First-principles data

Q: What does transition-state theory on r2SCAN+rVV10 give for the reaction [C4H12NSi]* + Ru(tmm)(CO)3 → [C4H12NSi]Ru(tmm)(CO)2* + CO (Ru(tmm)(CO)3 = tricarbonyl(trimethylenemethane)ruthenium) at a full inhibitor layer of bis(dimethylamino)dimethylsilane (bound by SiMe2(NMe2)2 + H* → SiC4H12N* + C2H7N; 1.7 per nm²) on amorphous HfO2 with 6.7 OH per 100 Å² of surface (1.19 nm² cell, gas at 10 Pa) (remark: not checked against measurements; an unconfirmed saddle; one patch of a glass that a learned potential made; with estimated vibrations)?
A: The log10 of the site-normalized net reaction rate in s⁻¹ at 150 °C, with competing channels neglected is -19.8, the log10 of the site-normalized net reaction rate in s⁻¹ at 250 °C, with competing channels neglected is -16.1 and the log10 of the site-normalized net reaction rate in s⁻¹ at 350 °C, with competing channels neglected is -13.6.